| Compound | Space group | System | Method | Result |
|---|---|---|---|---|
| MgO | Fm-3m | Rh on Mg's site, charge 0, spin 1/2, about D4h symmetry, nucleus: Mg with 6 O at 2.09 to 2.10 Å, 4.22 Å from the atom with the most spin, mean of 4 alike | hybrid DFT (HSE06) | magnesium-25 quadrupole coupling constant eQV_zz/h 1.14 MHz; quadrupole asymmetry parameter 0.14; spin density integrated over the atom's Voronoi cell 0.001 electrons |
| sapphire (Al$_2$O$_3$) | - | Ga$_{\mathrm{Al}}$-Mg$_{\mathrm{Al}}$ pair, charge 0, spin 1/2, about C1 symmetry, nucleus: Mg with 6 O at 1.94 to 2.07 Å, part of the defect, 2.02 Å from the atom with the most spin | hybrid DFT (HSE06) | magnesium-25 quadrupole coupling constant eQV_zz/h 5.13 MHz; quadrupole asymmetry parameter 0.88; spin density integrated over the atom's Voronoi cell -0.002 electrons; N$_s$↑ − N$_s$↓ in the atom's PAW sphere -0.001 electrons; site-projected net spin of p character (PAW sphere) -0.001 electrons |